DFT results

formula  space group  system  method  work function φ [eV]
TiMoSi2  P21/m  (010) surface, 9.9 Å film  optB88-vdW  4.5